| compound | case | theory | remark | Bader charge of Zn (ground state) [e] | Bader charge of Zn (with the core hole, counting its charge) [e] |
|---|---|---|---|---|---|
| amorphous InGaZnO4 with 6.9 OH groups/nm² | surface Zn atom (bonded to 4 O; 1.5 Å below the adsorbate-free surface's top heavy atom) beside the adsorbed product of the step O-H* + O-Mg(C5H5)* → (O)2Mg* + CpH (earlier: MgCp2 binds at O-H and loses Cp as CpH), coverage 0.86 per nm² | r²SCAN on r²SCAN+rVV10 geometries | one small patch, and a learned potential made the glass; the surface is metastable, as it has a lower form; the product may have lower forms | 1.29 | 1.89 |